triclinic Sn₃Te₂S₂ (P1̄) by DFT (LDA) => density of states within about 0.4 eV of the Fermi level 0.379 states/eV per atom
monoclinic Sc₆GeTe₂S₃ (C2) by DFT-PBEsol => formation energy -1.5 eV per atom
monoclinic Sr₂HfPtO₆ (C2/m), neutral strontium monovacancy (VSr), 30-atom supercell by DFT (r2SCAN) => mean outward shift of the defect site's first shell of neighbours 0.179 Å, largest shift of a host atom 0.203 Å
monoclinic Ga₃Al₄P₆As (Cm), lead substituting for gallium (PbGa) (site 1 of 3), 1 out of 9 by PET-OMat-S (machine-learned potential) => substitution energy 1.8 eV
LaZrPd₂, (110)-cut slab, thickness t ≈ 7 Å (ordered-cell indices) by SCAN+rVV10 (remark: doubtful) => density of states within about 0.2 eV of the Fermi level 0.578 states/eV per atom
Pt2NiCu3 (C2/m) by hybrid DFT (HSE06) (remark: doubtful: it includes the strain energy of another functional's geometry) => formation energy -0.1 eV per atom
monoclinic Ta₃NbMoS₁₀ (Cm) by optB86b-vdW (remark: doubtful: the average over energy may be far from the value at the Fermi level itself, and can even change the other way) => density of states within about 0.4 eV of the Fermi level 0.538 states/eV per atom
SrLa2ZrO6 (R3), neutral La vacancy (site 1 of 2), 70-atom cell by r²SCAN+D3(BJ) => net spin moment of the cell 3 μB, largest spin moment on one atom 0.588 μB
monoclinic Cs₂SnZn₂Te₄(010) slab (C2/m), 9.0 Å thick film by DFT (LDA) => electron affinity 3.1 eV
Pt4Cu3Al3 (P3m1) by DFT (r2SCAN) => density of states within about 0.2 eV of the Fermi level 0.358 states/eV per atom
monoclinic La₃ScN₂O₃ (Cm) by DFT-PBEsol => electron effective mass 1.12 electron masses
orthorhombic TiV₂Mn(100) slab (Immm), 7.3 Å thick film by DFT (LDA) => work function 3.7 eV
tetragonal ordered Sc₄FeIn₀.₅Ga₂.₅ (I4/mmm) by DFT-PBEsol => longitudinal speed of sound in a polycrystal 5.454 km/s, transverse speed of sound in a polycrystal 3.088 km/s, elastic Debye temperature 392.9 K
Ta3Cr (P4/mmm) by DFT (r2SCAN) => volume 16 Å³ per atom
Y6GaAs2, (10-10) film, about 14 Å thick (on the ordered crystal's own axes), with Sc for the outermost Y by DFT-PBEsol => density of states within about 0.2 eV of the Fermi level 1.288 states/eV per atom
cubic RuFeRhGa (F4̄3m) by DFT-PBEsol => lattice constant a 5.938 Å